First-principles data

formula & space group & method & result \\
\hline
Sc3CoGa5 & Amm2 & r²SCAN & net magnetic moment μ 0.0 μ_B/atom \\
MgSiF6·6H2O & P21/c & HSE06 & calculated minimum vertical gap between the valence and conduction bands 7.95 eV; calculated band-gap energy (incl. SOC) 7.95 eV \\
Rb3Ag2NiCl9 & P-3m1 & r2SCAN+U+rVV10 & largest on-site spin moment (sphere-integrated) 1.57 μ_B \\
ScSbS3 & P21/m & r2SCAN+rVV10 & single-crystal elastic constant C46 0.1 GPa \\